According to rev-vdW-DF2, rhombohedral BiAlO3 (R3c) has a formation energy of -2.26 eV per atom.
According to r2SCAN+U, potassium ferrite (Immm, #71) has a shear modulus of 15 GPa and a Young's modulus of 40 GPa.
According to r2SCAN+rVV10, MgAgAs-type BiPtPr has a formation energy of -1.12 eV per atom.
At the r²SCAN level, CuCaAs2 (Pnma, #62) shows a volume of 19.9 Å³ per atom.
According to HSE06, SnZnSbP (Cc, #9) has a magnetic moment of 0.00 μB per atom.
According to r²SCAN, a neutral vacancy on the O sublattice in ordered Hf0.75Zr0.25O2 (P-1, #2) has a change of the net moment by a vacancy of 0.00 μB.
At the r²SCAN level, interstitial C in antifluorite Mg2Ge (Fm-3m) shows a volume that one added C atom takes up of 14.1 Å³ and a change of the cell's net moment with one C atom added of 1.82 μB.
According to r2SCAN+rVV10, Ru15HgC64O64 (C2/m, #12) has a magnetic moment of 0.00 μB per atom.